Relaxed structures from a DFT study of the Si-terminated fluorite CoSi2(111) / 4 atomic planes of hcp Ti(0001) / Si-terminated fluorite CoSi2(111) junction

They can include metastable forms and reference structures, such as a clean host or a free molecule. Learned potentials proposed many of the starting structures, and made any amorphous part.

The stack (56 Co, 112 Si and 48 Ti atoms, net moment 1.3 μB), relaxed in r2SCAN under constraints:
216
Lattice="10.0195 0 0 -5.0098 8.6772 0 0 0 46" pbc="T T F"
Si 2.147 0.413 6.5
Si 8.588 1.653 6.5
Si 5.01 2.892 6.5
Si 1.431 4.132 6.5
Si -2.147 5.372 6.5
Si 4.294 6.611 6.5
Si 0.716 7.851 6.5
Co 0 0 7.251
Co 6.441 1.24 7.251
Co 2.863 2.479 7.251
Co -0.716 3.719 7.251
Co 5.725 4.958 7.251
Co 2.147 6.198 7.251
Co -1.431 7.438 7.251
Si 4.294 0.826 8.002
Si 0.716 2.066 8.002
Si 7.157 3.306 8.002
Si 3.578 4.545 8.002
Si 0 5.785 8.002
Si -3.578 7.024 8.002
Si 2.863 8.264 8.002
Si 0 0 9.552
Si 6.441 1.24 9.552
Si 2.863 2.479 9.552
Si -0.716 3.719 9.552
Si 5.725 4.958 9.552
Si 2.147 6.198 9.552
Si -1.431 7.438 9.552
Co 4.294 0.826 10.303
Co 0.716 2.066 10.303
Co 7.157 3.306 10.303
Co 3.578 4.545 10.303
Co 0 5.785 10.303
Co -3.578 7.024 10.303
Co 2.863 8.264 10.303
Si 2.147 0.413 11.054
Si 8.588 1.653 11.054
Si 5.01 2.892 11.054
Si 1.431 4.132 11.054
Si -2.147 5.372 11.054
Si 4.294 6.611 11.054
Si 0.716 7.851 11.054
Si 4.314 0.836 12.604
Si 0.724 2.084 12.61
Si 7.159 3.299 12.605
Si 3.572 4.551 12.61
Si 0.011 5.783 12.609
Si -3.574 7.026 12.601
Si 2.863 8.279 12.604
Co 2.171 0.426 13.338
Co -2.14 5.352 13.345
Co 8.593 1.661 13.359
Co 5.017 2.899 13.358
Co 1.434 4.143 13.415
Co 4.284 6.63 13.351
Co 0.73 7.858 13.353
Si 0.022 0.024 14.098
Si 6.45 1.246 14.135
Si 2.877 2.483 14.121
Si -0.719 3.714 14.148
Si 5.713 4.974 14.097
Si 2.155 6.216 14.142
Si -1.415 7.419 14.082
Si 2.21 0.404 15.571
Si 8.609 1.659 15.624
Si 5.009 2.922 15.617
Si -2.18 5.323 15.588
Si 4.282 6.689 15.591
Si 0.738 7.838 15.609
Si 1.436 4.139 15.679
Co 0.112 0.06 16.421
Co 5.655 5.04 16.418
Co -1.416 7.328 16.389
Co 6.449 1.242 16.489
Co 2.931 2.436 16.489
Co -0.809 3.685 16.536
Co 2.173 6.306 16.534
Si 4.349 0.699 16.95
Si -3.543 7.042 17.001
Si 0.761 2.161 17.113
Si 6.983 3.333 17.056
Si 3.511 4.55 17.094
Si 0.061 5.691 17.103
Si 2.962 8.417 17.081
Ti 2.265 0.352 18.349
Ti 4.376 6.718 18.334
Ti -2.217 5.38 18.389
Ti -0.495 7.45 18.905
Ti -0.312 0.72 18.985
Ti 5.25 4.272 19.011
Ti 2.579 3.033 19.112
Ti 4.95 1.62 19.212
Ti -0.052 3.733 19.229
Ti 1.875 5.663 19.154
Ti 7.632 2.408 19.321
Ti 1.983 8.356 19.451
Ti -3.479 7.098 20.296
Ti 4.045 5.774 21.069
Ti 1.425 1.469 21.174
Ti 6.731 4.285 21.212
Ti -0.901 5.794 21.195
Ti 4.009 0.079 21.251
Ti 1.556 4.236 21.427
Ti 4.11 2.992 21.55
Ti 4.002 8.578 21.46
Ti 6.426 1.424 21.687
Ti -1.098 2.678 21.863
Ti 1.522 7.206 21.951
Ti -2.82 8.226 22.828
Ti 4.768 6.976 23.427
Ti -2.529 5.388 23.494
Ti 2.433 2.558 23.7
Ti 0.041 4.276 23.712
Ti 2.516 5.431 23.762
Ti 0.143 1.03 23.858
Ti 4.945 4.361 23.888
Ti -0.478 6.998 23.863
Ti 7.614 0.103 24.119
Ti 4.878 0.94 24.231
Ti 7.031 2.774 24.154
Ti -3.223 7.349 25.114
Ti 1.35 7.014 25.833
Ti 2.356 1.14 25.946
Ti -0.756 2.552 25.865
Ti 4.247 2.977 26.015
Ti -1.217 5.132 26.002
Ti 3.87 6.262 26.007
Ti 1.654 4.124 26.067
Ti 6.649 1.297 26.605
Ti 6.035 4.947 26.589
Ti 0.032 0.093 26.691
Ti -1.025 7.627 26.799
Si 7.572 3.386 27.869
Si -3.334 7.108 27.88
Si 2.975 8.16 27.888
Si 4.458 1.076 27.955
Si 0.948 2.196 27.951
Si 3.81 4.608 28.029
Si 0.323 5.812 28.001
Co 8.8 1.627 28.512
Co 5.358 3.016 28.544
Co 2.352 0.499 28.573
Co -1.883 5.48 28.576
Co 4.558 6.669 28.582
Co 0.874 7.983 28.555
Co 1.695 4.197 28.704
Si 0.235 0.061 29.436
Si 6.688 1.319 29.428
Si 3.132 2.56 29.435
Si -0.489 3.761 29.41
Si 6.007 5.053 29.432
Si 2.381 6.297 29.439
Si -1.227 7.53 29.464
Si 2.384 0.496 30.923
Si 8.826 1.714 30.888
Si 5.279 2.983 30.906
Si -1.897 5.451 30.921
Si 4.544 6.692 30.925
Si 0.948 7.943 30.913
Si 1.681 4.209 31.002
Co 0.242 0.087 31.688
Co 6.689 1.319 31.684
Co 3.132 2.554 31.686
Co -0.476 3.781 31.675
Co 5.976 5.042 31.693
Co 2.387 6.292 31.689
Co -1.186 7.52 31.695
Si 4.551 0.903 32.443
Si 0.973 2.145 32.441
Si 7.403 3.383 32.437
Si 3.829 4.633 32.44
Si 0.242 5.858 32.441
Si -3.332 7.11 32.445
Si 3.11 8.351 32.441
Si 0.255 0.087 33.993
Si 6.696 1.327 33.993
Si 3.117 2.566 33.993
Si -0.461 3.806 33.993
Si 5.98 5.046 33.993
Si 2.402 6.285 33.993
Si -1.177 7.525 33.993
Co 4.549 0.914 34.744
Co 0.97 2.153 34.744
Co 7.411 3.393 34.744
Co 3.833 4.632 34.744
Co 0.255 5.872 34.744
Co -3.324 7.112 34.744
Co 3.117 8.351 34.744
Si 2.402 0.5 35.495
Si 8.843 1.74 35.495
Si 5.264 2.98 35.495
Si 1.686 4.219 35.495
Si -1.892 5.459 35.495
Si 4.549 6.698 35.495
Si 0.97 7.938 35.495
Si 4.549 0.914 37.045
Si 0.97 2.153 37.045
Si 7.411 3.393 37.045
Si 3.833 4.632 37.045
Si 0.255 5.872 37.045
Si -3.324 7.112 37.045
Si 3.117 8.351 37.045
Co 2.402 0.5 37.796
Co 8.843 1.74 37.796
Co 5.264 2.98 37.796
Co 1.686 4.219 37.796
Co -1.892 5.459 37.796
Co 4.549 6.698 37.796
Co 0.97 7.938 37.796
Si 0.255 0.087 38.547
Si 6.696 1.327 38.547
Si 3.117 2.566 38.547
Si -0.461 3.806 38.547
Si 5.98 5.046 38.547
Si 2.402 6.285 38.547
Si -1.177 7.525 38.547

The stack (56 Co, 112 Si and 48 Ti atoms, net moment 4.6 μB), relaxed in r2SCAN under constraints:
216
Lattice="10.0195 0 0 -5.0098 8.6772 0 0 0 46" pbc="T T F"
Si 2.147 0.413 6.5
Si 8.588 1.653 6.5
Si 5.01 2.892 6.5
Si 1.431 4.132 6.5
Si -2.147 5.372 6.5
Si 4.294 6.611 6.5
Si 0.716 7.851 6.5
Co 0 0 7.251
Co 6.441 1.24 7.251
Co 2.863 2.479 7.251
Co -0.716 3.719 7.251
Co 5.725 4.958 7.251
Co 2.147 6.198 7.251
Co -1.431 7.438 7.251
Si 4.294 0.826 8.002
Si 0.716 2.066 8.002
Si 7.157 3.306 8.002
Si 3.578 4.545 8.002
Si 0 5.785 8.002
Si -3.578 7.024 8.002
Si 2.863 8.264 8.002
Si 0 0 9.552
Si 6.441 1.24 9.552
Si 2.863 2.479 9.552
Si -0.716 3.719 9.552
Si 5.725 4.958 9.552
Si 2.147 6.198 9.552
Si -1.431 7.438 9.552
Co 4.294 0.826 10.303
Co 0.716 2.066 10.303
Co 7.157 3.306 10.303
Co 3.578 4.545 10.303
Co 0 5.785 10.303
Co -3.578 7.024 10.303
Co 2.863 8.264 10.303
Si 2.147 0.413 11.054
Si 8.588 1.653 11.054
Si 5.01 2.892 11.054
Si 1.431 4.132 11.054
Si -2.147 5.372 11.054
Si 4.294 6.611 11.054
Si 0.716 7.851 11.054
Si 4.315 0.836 12.604
Si 0.726 2.084 12.609
Si 7.16 3.299 12.605
Si 3.574 4.551 12.61
Si 0.013 5.783 12.609
Si -3.572 7.026 12.601
Si 2.865 8.279 12.604
Co 2.173 0.426 13.338
Co -2.138 5.352 13.345
Co 4.286 6.63 13.35
Co 8.595 1.662 13.358
Co 5.019 2.899 13.358
Co 1.436 4.143 13.415
Co 0.732 7.858 13.352
Si 0.024 0.025 14.096
Si 6.453 1.247 14.133
Si 2.879 2.483 14.12
Si -0.717 3.715 14.147
Si 5.715 4.974 14.096
Si 2.157 6.216 14.14
Si -1.413 7.42 14.081
Si 2.215 0.406 15.569
Si 8.613 1.66 15.622
Si 5.013 2.922 15.616
Si -2.176 5.323 15.587
Si 4.286 6.689 15.588
Si 0.741 7.838 15.608
Si 1.439 4.139 15.679
Co 0.117 0.061 16.417
Co 5.659 5.04 16.417
Co -1.412 7.33 16.388
Co 6.453 1.242 16.485
Co 2.934 2.437 16.488
Co -0.806 3.686 16.536
Co 2.177 6.306 16.532
Si 4.355 0.7 16.952
Si -3.539 7.042 16.996
Si 0.764 2.162 17.112
Si 6.986 3.333 17.056
Si 3.516 4.55 17.094
Si 0.065 5.694 17.101
Si 2.968 8.418 17.074
Ti 2.268 0.349 18.345
Ti 4.38 6.718 18.329
Ti -2.214 5.383 18.386
Ti -0.488 7.449 18.91
Ti -0.304 0.719 18.981
Ti 5.255 4.271 19.013
Ti 2.587 3.033 19.111
Ti 1.88 5.661 19.146
Ti 4.955 1.624 19.214
Ti -0.043 3.734 19.229
Ti 7.647 2.417 19.321
Ti 1.993 8.358 19.44
Ti -3.484 7.101 20.29
Ti 4.046 5.776 21.057
Ti 4.013 0.085 21.248
Ti 1.43 1.471 21.167
Ti 6.737 4.288 21.211
Ti -0.904 5.793 21.191
Ti 1.565 4.236 21.417
Ti 4.007 8.577 21.45
Ti 4.105 2.993 21.57
Ti 6.435 1.436 21.674
Ti -1.088 2.675 21.876
Ti 1.52 7.201 21.929
Ti -2.833 8.218 22.823
Ti 4.761 6.968 23.424
Ti -2.526 5.381 23.506
Ti 2.383 2.565 23.702
Ti 0.044 4.295 23.718
Ti 2.513 5.42 23.75
Ti -0.491 7.001 23.846
Ti 0.114 1.01 23.87
Ti 4.946 4.352 23.897
Ti 7.591 0.103 24.095
Ti 4.843 0.95 24.168
Ti 7.024 2.769 24.152
Ti -3.216 7.34 25.117
Ti 1.33 7.022 25.812
Ti 2.354 1.143 25.944
Ti -0.761 2.552 25.852
Ti 4.235 2.973 26.01
Ti -1.233 5.127 26.018
Ti 3.853 6.275 26.01
Ti 1.643 4.15 26.088
Ti 6.629 1.29 26.603
Ti 6.022 4.948 26.595
Ti 0.043 0.079 26.697
Ti -1.033 7.636 26.808
Si 0.942 2.196 27.947
Si 7.563 3.382 27.87
Si -3.336 7.102 27.892
Si 2.97 8.159 27.885
Si 4.451 1.078 27.967
Si 3.806 4.605 28.032
Si 0.328 5.817 27.994
Co 8.796 1.625 28.504
Co 5.355 3.016 28.548
Co 2.346 0.496 28.577
Co -1.881 5.476 28.576
Co 4.553 6.668 28.585
Co 0.871 7.985 28.56
Co 1.691 4.194 28.706
Si 0.23 0.06 29.438
Si 6.687 1.32 29.43
Si 3.126 2.559 29.44
Si -0.491 3.76 29.41
Si 6.006 5.053 29.435
Si 2.377 6.295 29.439
Si -1.229 7.527 29.468
Si 2.382 0.495 30.925
Si 8.824 1.714 30.886
Si 5.276 2.982 30.908
Si -1.898 5.45 30.922
Si 4.541 6.691 30.926
Si 0.947 7.942 30.915
Si 1.679 4.208 31.003
Co 0.24 0.086 31.688
Co 6.688 1.319 31.684
Co 3.13 2.553 31.689
Co -0.479 3.779 31.675
Co 5.975 5.042 31.693
Co 2.385 6.291 31.689
Co -1.188 7.519 31.697
Si 4.55 0.903 32.443
Si 0.972 2.145 32.442
Si 7.401 3.383 32.438
Si 3.827 4.632 32.44
Si 0.241 5.857 32.441
Si -3.334 7.11 32.446
Si 3.109 8.351 32.441
Si 0.255 0.087 33.993
Si 6.696 1.327 33.993
Si 3.117 2.566 33.993
Si -0.461 3.806 33.993
Si 5.98 5.046 33.993
Si 2.402 6.285 33.993
Si -1.177 7.525 33.993
Co 4.549 0.914 34.744
Co 0.97 2.153 34.744
Co 7.411 3.393 34.744
Co 3.833 4.632 34.744
Co 0.255 5.872 34.744
Co -3.324 7.112 34.744
Co 3.117 8.351 34.744
Si 2.402 0.5 35.495
Si 8.843 1.74 35.495
Si 5.264 2.98 35.495
Si 1.686 4.219 35.495
Si -1.892 5.459 35.495
Si 4.549 6.698 35.495
Si 0.97 7.938 35.495
Si 4.549 0.914 37.045
Si 0.97 2.153 37.045
Si 7.411 3.393 37.045
Si 3.833 4.632 37.045
Si 0.255 5.872 37.045
Si -3.324 7.112 37.045
Si 3.117 8.351 37.045
Co 2.402 0.5 37.796
Co 8.843 1.74 37.796
Co 5.264 2.98 37.796
Co 1.686 4.219 37.796
Co -1.892 5.459 37.796
Co 4.549 6.698 37.796
Co 0.97 7.938 37.796
Si 0.255 0.087 38.547
Si 6.696 1.327 38.547
Si 3.117 2.566 38.547
Si -0.461 3.806 38.547
Si 5.98 5.046 38.547
Si 2.402 6.285 38.547
Si -1.177 7.525 38.547

The stack (56 Co, 112 Si and 48 Ti atoms, net moment 1.4 μB), relaxed in r2SCAN under constraints:
216
Lattice="10.0195 0 0 -5.0098 8.6772 0 0 0 46" pbc="T T F"
Si 2.147 0.413 6.5
Si 8.588 1.653 6.5
Si 5.01 2.892 6.5
Si 1.431 4.132 6.5
Si -2.147 5.372 6.5
Si 4.294 6.611 6.5
Si 0.716 7.851 6.5
Co 0 0 7.251
Co 6.441 1.24 7.251
Co 2.863 2.479 7.251
Co -0.716 3.719 7.251
Co 5.725 4.958 7.251
Co 2.147 6.198 7.251
Co -1.431 7.438 7.251
Si 4.294 0.826 8.002
Si 0.716 2.066 8.002
Si 7.157 3.306 8.002
Si 3.578 4.545 8.002
Si 0 5.785 8.002
Si -3.578 7.024 8.002
Si 2.863 8.264 8.002
Si 0 0 9.552
Si 6.441 1.24 9.552
Si 2.863 2.479 9.552
Si -0.716 3.719 9.552
Si 5.725 4.958 9.552
Si 2.147 6.198 9.552
Si -1.431 7.438 9.552
Co 4.294 0.826 10.303
Co 0.716 2.066 10.303
Co 7.157 3.306 10.303
Co 3.578 4.545 10.303
Co 0 5.785 10.303
Co -3.578 7.024 10.303
Co 2.863 8.264 10.303
Si 2.147 0.413 11.054
Si 8.588 1.653 11.054
Si 5.01 2.892 11.054
Si 1.431 4.132 11.054
Si -2.147 5.372 11.054
Si 4.294 6.611 11.054
Si 0.716 7.851 11.054
Si 4.301 0.82 12.607
Si 0.729 2.088 12.601
Si 7.155 3.316 12.605
Si 3.584 4.547 12.602
Si 0.013 5.778 12.604
Si -3.582 7.039 12.613
Si 2.876 8.273 12.603
Co 8.61 1.681 13.332
Co 2.148 0.445 13.37
Co 5.008 2.886 13.358
Co 1.45 4.141 13.382
Co -2.137 5.375 13.352
Co 4.281 6.61 13.382
Co 0.738 7.838 13.353
Si 10.007 0.006 14.092
Si 6.476 1.238 14.088
Si -0.692 3.73 14.146
Si 5.729 4.974 14.08
Si -1.426 7.447 14.073
Si 2.868 2.502 14.172
Si 2.149 6.183 14.179
Si 2.087 0.468 15.624
Si 8.632 1.679 15.588
Si 5.04 2.945 15.588
Si 1.456 4.135 15.642
Si -2.126 5.39 15.607
Si 0.768 7.808 15.59
Si 4.232 6.585 15.67
Co 9.97 0.012 16.412
Co 6.55 1.222 16.395
Co 5.727 4.937 16.411
Co -1.459 7.507 16.384
Co -0.666 3.686 16.499
Co 2.914 2.548 16.589
Co 2.05 6.182 16.601
Si 4.373 0.858 16.673
Si 7.214 3.393 17.022
Si -3.618 7.045 16.965
Si -0.22 5.836 17.206
Si 2.909 8.173 17.204
Si 0.715 1.939 17.282
Si 3.676 4.62 17.339
Ti 1.312 4.216 18.328
Ti 0.567 8.085 18.332
Ti 5.333 2.39 18.429
Ti 8.375 1.672 18.515
Ti 2.858 0.75 18.589
Ti 5.796 5.153 19.005
Ti -2.168 6.842 19.009
Ti 5.151 8.177 18.971
Ti -1.456 4.311 19.192
Ti 2.877 6.423 19.324
Ti 3.438 3.536 19.762
Ti 0.924 2.068 19.96
Ti 6.937 0.072 20.687
Ti -0.21 6.957 20.748
Ti 4.346 1.132 21.029
Ti 6.457 3.013 21.063
Ti 1.464 4.912 21.245
Ti -3.046 8.376 21.194
Ti 4.921 6.477 21.252
Ti 9.492 0.553 21.439
Ti -2.401 5.489 21.593
Ti -0.832 3.325 21.679
Ti 3.98 4.072 22.265
Ti 1.614 2.436 22.432
Ti 2.762 6.869 22.824
Ti 7.721 1.126 23.239
Ti 0.247 8.073 23.244
Ti 5.369 2.207 23.725
Ti -0.068 5.284 23.675
Ti -2.37 7.277 23.682
Ti 5.248 5.596 23.833
Ti 5.082 8.365 24.035
Ti 7.606 3.939 24.053
Ti 2.847 1.454 24.405
Ti 2.391 4.387 24.573
Ti -0.001 2.334 24.811
Ti 2.292 7.988 25.155
Ti -0.937 6.764 25.842
Ti 4.891 0.651 26.043
Ti 7.254 2.057 26.018
Ti 4.683 3.577 25.988
Ti 6.68 5.593 26.145
Ti 4.073 6.368 26.161
Ti -3.082 8.46 26.297
Ti -1.058 4.01 26.785
Ti 9.401 0.367 26.9
Ti 2.08 2.659 26.867
Ti 1.355 6.129 26.904
Si 2.05 8.576 27.807
Si 6.458 3.534 28.047
Si 3.02 4.723 28.101
Si 3.539 0.951 28.188
Si 5.723 7.179 28.188
Si 0.05 2.306 28.305
Si -0.696 5.987 28.306
Co 7.916 1.896 28.718
Co 4.318 3.026 28.711
Co 3.534 6.871 28.701
Co 0.028 8.039 28.688
Co 1.408 0.604 28.82
Co 0.819 4.328 28.847
Co -2.807 5.572 28.762
Si 5.783 1.427 29.547
Si 9.268 0.198 29.626
Si -1.405 3.918 29.629
Si 5.033 5.143 29.556
Si 1.475 6.422 29.629
Si -2.138 7.649 29.613
Si 2.206 2.66 29.653
Si 1.451 0.615 31.136
Si 7.893 1.854 31.084
Si 4.341 3.081 31.081
Si 0.762 4.336 31.142
Si -2.834 5.575 31.118
Si 3.595 6.821 31.077
Si 0.032 8.061 31.065
Co 5.76 1.435 31.841
Co 5.033 5.164 31.822
Co 9.323 0.198 31.868
Co 2.203 2.68 31.884
Co -1.406 3.918 31.866
Co 1.455 6.415 31.87
Co -2.112 7.64 31.863
Si 3.626 1.023 32.613
Si 0.036 2.268 32.615
Si 6.461 3.508 32.607
Si 2.902 4.759 32.615
Si -0.688 5.989 32.615
Si 5.755 7.223 32.611
Si 2.175 8.47 32.618
Si 9.344 0.209 34.166
Si 5.766 1.448 34.166
Si 2.187 2.688 34.166
Si -1.391 3.928 34.166
Si 5.05 5.167 34.166
Si 1.472 6.407 34.166
Si -2.107 7.646 34.166
Co 3.619 1.035 34.917
Co 0.04 2.275 34.917
Co 6.481 3.514 34.917
Co 2.903 4.754 34.917
Co -0.675 5.994 34.917
Co 5.766 7.233 34.917
Co 2.187 8.473 34.917
Si 1.472 0.622 35.668
Si 7.913 1.862 35.668
Si 4.334 3.101 35.668
Si 0.756 4.341 35.668
Si -2.822 5.58 35.668
Si 3.619 6.82 35.668
Si 0.04 8.06 35.668
Si 3.619 1.035 37.217
Si 0.04 2.275 37.217
Si 6.481 3.514 37.217
Si 2.903 4.754 37.217
Si -0.675 5.994 37.217
Si 5.766 7.233 37.217
Si 2.187 8.473 37.217
Co 1.472 0.622 37.968
Co 7.913 1.862 37.968
Co 4.334 3.101 37.968
Co 0.756 4.341 37.968
Co -2.822 5.58 37.968
Co 3.619 6.82 37.968
Co 0.04 8.06 37.968
Si 9.344 0.209 38.72
Si 5.766 1.448 38.72
Si 2.187 2.688 38.72
Si -1.391 3.928 38.72
Si 5.05 5.167 38.72
Si 1.472 6.407 38.72
Si -2.107 7.646 38.72

One of the parted halves (28 Co and 56 Si atoms), relaxed in r2SCAN with the first 42 atoms held:
84
Lattice="10.0195 0 0 -5.0098 8.6772 0 0 0 46" pbc="T T F"
Si 2.147 0.413 6.5
Si 8.588 1.653 6.5
Si 5.01 2.892 6.5
Si 1.431 4.132 6.5
Si -2.147 5.372 6.5
Si 4.294 6.611 6.5
Si 0.716 7.851 6.5
Co 0 0 7.251
Co 6.441 1.24 7.251
Co 2.863 2.479 7.251
Co -0.716 3.719 7.251
Co 5.725 4.958 7.251
Co 2.147 6.198 7.251
Co -1.431 7.438 7.251
Si 4.294 0.826 8.002
Si 0.716 2.066 8.002
Si 7.157 3.306 8.002
Si 3.578 4.545 8.002
Si 0 5.785 8.002
Si -3.578 7.024 8.002
Si 2.863 8.264 8.002
Si 0 0 9.552
Si 6.441 1.24 9.552
Si 2.863 2.479 9.552
Si -0.716 3.719 9.552
Si 5.725 4.958 9.552
Si 2.147 6.198 9.552
Si -1.431 7.438 9.552
Co 4.294 0.826 10.303
Co 0.716 2.066 10.303
Co 7.157 3.306 10.303
Co 3.578 4.545 10.303
Co 0 5.785 10.303
Co -3.578 7.024 10.303
Co 2.863 8.264 10.303
Si 2.147 0.413 11.054
Si 8.588 1.653 11.054
Si 5.01 2.892 11.054
Si 1.431 4.132 11.054
Si -2.147 5.372 11.054
Si 4.294 6.611 11.054
Si 0.716 7.851 11.054
Si 4.295 0.829 12.618
Si 0.717 2.069 12.619
Si 7.158 3.309 12.619
Si 3.579 4.549 12.619
Si 0.001 5.788 12.619
Si -3.577 7.027 12.619
Si 2.864 8.267 12.619
Co 2.149 0.417 13.345
Co 8.59 1.657 13.345
Co 5.011 2.896 13.346
Co 1.433 4.136 13.345
Co -2.145 5.375 13.346
Co 4.296 6.615 13.346
Co 0.718 7.854 13.345
Si 0.003 0.004 14.1
Si 6.444 1.244 14.1
Si 2.866 2.483 14.1
Si -0.712 3.723 14.1
Si 5.729 4.962 14.1
Si 2.15 6.202 14.1
Si -1.428 7.442 14.1
Si 2.149 0.419 15.647
Si 8.59 1.659 15.647
Si 5.012 2.899 15.647
Si 1.433 4.139 15.647
Si -2.145 5.378 15.647
Si 4.297 6.618 15.647
Si 0.718 7.857 15.647
Co 0.003 0.006 16.38
Co 6.444 1.246 16.381
Co 2.865 2.486 16.38
Co -0.713 3.726 16.381
Co 5.729 4.965 16.381
Co 2.15 6.205 16.381
Co -1.429 7.444 16.381
Si 4.297 0.834 17.011
Si 0.719 2.072 17.011
Si 7.16 3.312 17.012
Si 3.582 4.551 17.011
Si 0.003 5.791 17.012
Si -3.575 7.031 17.012
Si 2.866 8.271 17.011

One of the parted halves (28 Co, 56 Si and 48 Ti atoms), relaxed in r2SCAN with the first 42 atoms held:
132
Lattice="10.0195 0 0 -5.0098 8.6772 0 0 0 46" pbc="T T F"
Si 0.255 0.087 33.993
Si 6.696 1.327 33.993
Si 3.117 2.566 33.993
Si -0.461 3.806 33.993
Si 5.98 5.046 33.993
Si 2.402 6.285 33.993
Si -1.177 7.525 33.993
Co 4.549 0.914 34.744
Co 0.97 2.153 34.744
Co 7.411 3.393 34.744
Co 3.833 4.632 34.744
Co 0.255 5.872 34.744
Co -3.324 7.112 34.744
Co 3.117 8.351 34.744
Si 2.402 0.5 35.495
Si 8.843 1.74 35.495
Si 5.264 2.98 35.495
Si 1.686 4.219 35.495
Si -1.892 5.459 35.495
Si 4.549 6.698 35.495
Si 0.97 7.938 35.495
Si 4.549 0.914 37.045
Si 0.97 2.153 37.045
Si 7.411 3.393 37.045
Si 3.833 4.632 37.045
Si 0.255 5.872 37.045
Si -3.324 7.112 37.045
Si 3.117 8.351 37.045
Co 2.402 0.5 37.796
Co 8.843 1.74 37.796
Co 5.264 2.98 37.796
Co 1.686 4.219 37.796
Co -1.892 5.459 37.796
Co 4.549 6.698 37.796
Co 0.97 7.938 37.796
Si 0.255 0.087 38.547
Si 6.696 1.327 38.547
Si 3.117 2.566 38.547
Si -0.461 3.806 38.547
Si 5.98 5.046 38.547
Si 2.402 6.285 38.547
Si -1.177 7.525 38.547
Ti 2.566 3.055 19.016
Ti -0.241 1.49 19.117
Ti -2.697 5.833 19.072
Ti 2.437 5.893 19.149
Ti 5.072 7.258 19.103
Ti 0.065 7.37 19.089
Ti 4.978 1.542 19.222
Ti 7.55 2.87 19.178
Ti 4.88 4.309 19.394
Ti 7.37 0.002 19.48
Ti 0.022 4.092 19.472
Ti -2.427 8.479 19.527
Ti 1.505 1.693 21.188
Ti -0.93 5.954 21.218
Ti 6.81 4.302 21.331
Ti 4.071 5.896 21.339
Ti 4.482 0.008 21.445
Ti 1.845 4.377 21.359
Ti 4.32 8.653 21.369
Ti 6.591 1.617 21.533
Ti -3.476 7 21.578
Ti -1.005 2.7 21.713
Ti 4.067 2.699 21.664
Ti 1.604 7.106 21.716
Ti 2.571 0.162 23.268
Ti 0.04 4.355 23.637
Ti -2.473 5.34 23.64
Ti 4.635 7.113 23.718
Ti 0.137 1.06 23.848
Ti 2.242 2.771 23.798
Ti 4.992 4.488 23.79
Ti 2.489 5.495 23.838
Ti -0.428 7.017 23.863
Ti 7.59 0.155 23.953
Ti 7.077 2.801 24.125
Ti 5.023 0.999 24.169
Ti -3.255 7.205 25.226
Ti -0.731 2.609 25.844
Ti 2.294 1.1 25.949
Ti 1.433 7.11 25.859
Ti 4.196 3.016 25.966
Ti 1.569 4.191 26.098
Ti -1.27 5.161 26.065
Ti 3.835 6.228 26.145
Ti 6.664 1.308 26.577
Ti 6.023 4.863 26.561
Ti -0.035 0.086 26.668
Ti -0.981 7.701 26.716
Si 4.454 1.092 27.943
Si 0.933 2.189 27.943
Si 7.575 3.382 27.89
Si -3.324 7.102 27.852
Si 2.97 8.183 27.942
Si 0.32 5.858 28.004
Si 3.834 4.568 28.073
Co 8.801 1.636 28.52
Co 2.342 0.502 28.579
Co 5.364 3.003 28.555
Co -1.874 5.486 28.583
Co 4.557 6.653 28.599
Co 0.872 8.002 28.573
Co 1.693 4.206 28.68
Si 0.235 0.056 29.43
Si 6.691 1.325 29.436
Si 3.121 2.553 29.439
Si -0.481 3.767 29.411
Si 6.018 5.051 29.432
Si 2.377 6.296 29.443
Si -1.229 7.541 29.443
Si 2.383 0.493 30.924
Si 8.829 1.717 30.893
Si 5.28 2.981 30.912
Si -1.893 5.458 30.926
Si 4.548 6.69 30.934
Si 0.947 7.947 30.921
Si 1.68 4.211 30.996
Co 0.242 0.087 31.687
Co 6.693 1.321 31.691
Co 3.129 2.556 31.685
Co -0.474 3.785 31.674
Co 5.98 5.04 31.695
Co 2.387 6.291 31.688
Co -1.185 7.525 31.692
Si 4.551 0.907 32.443
Si 0.973 2.146 32.442
Si 7.407 3.384 32.439
Si 3.83 4.633 32.44
Si 0.242 5.861 32.441
Si -3.331 7.111 32.446
Si 3.112 8.35 32.442
